First-principles data

* clean (110) facet of W, reaction Ru(EtCp)2 → C14H17Ru* + H* (by C-H scission; Ru(EtCp)2 = bis(ethylcyclopentadienyl)ruthenium), 1.13 nm² surface unit cell: r²SCAN+rVV10 (remark: crowded by its periodic images) Bader net atomic charge of the reacting W at the saddle point 0.30 e, Bader net atomic charge of the reacting C at the saddle point -0.42 e, Bader net atomic charge of the reacting H at the saddle point -0.14 e